Within HSE06, S on O's site in bixbyite In2O3 (Ia-3) (charge +1, spin 1/2, about C1 symmetry, nucleus: In with 6 O at 2.16 to 2.23 Å, 3.5 Å from the atom with the most spin) (remark: this charge is never the stable one; the isotropic part lacks core polarization) is found to have a smallest-magnitude principal component of the indium-115 hyperfine interaction of -52.1 MHz, an indium-115 hyperfine tensor eigenvalue with the second-largest absolute value of -52.7 MHz and an A(¹¹⁵In) principal value (largest in magnitude) of -56.5 MHz.

A Zn–Ga defect pair (Zn_Ga–Ga_Zn) in InGaZnO4 (P2/m) (Ga and Zn ordered in rows, charge +1, spin 1/2, about C1 symmetry, nucleus: In with 6 O at 2.15 to 2.21 Å, 4.68 Å from the atom with the most spin) was studied in HSE06 (remark: the isotropic part lacks core polarization), where its smallest-magnitude principal component of the indium-115 hyperfine interaction equals -12.3 MHz, its indium-115 hyperfine tensor eigenvalue with the second-largest absolute value equals -13.5 MHz and its A(¹¹⁵In) principal value (largest in magnitude) equals -13.5 MHz.

An In monovacancy in zinc-blende InP (charge 0, spin 1/2, about Cs symmetry, nucleus: In with 3 P at 2.59 to 2.70 Å and 1 In at 3.09 Å, 3.65 Å from the atom with the most spin, mean of 2 alike) was studied in HSE06 (remark: a lower, rearranged state exists; the state is in doubt; the isotropic part lacks core polarization), where its smallest-magnitude principal component of the indium-115 hyperfine interaction equals 453 MHz, its indium-115 hyperfine tensor eigenvalue with the second-largest absolute value equals 467 MHz and its A(¹¹⁵In) principal value (largest in magnitude) equals 521 MHz.